Calculated properties

rock-salt SnAs by Meep, on r2SCAN → image contrast of the mask's dense lines 93.8 %, best focus (BF) difference between two pitches on the photomask 10.9 nm
Ti₃MgN₄ in Cmmm by DFT-r2SCAN → relative spread of the superconducting gap over the Fermi surface (r2SCAN, with any SOC correction) 62 %, clean-limit London penetration depth (r2SCAN, with any spin-orbit correction) 49 nm, ξ0 (clean limit, r2SCAN + any SOC correction) 85 nm, λ⟨ω²⟩ (r2SCAN, with any SOC correction) 1100 meV², Allen–Dynes logarithmic average frequency 32.6 meV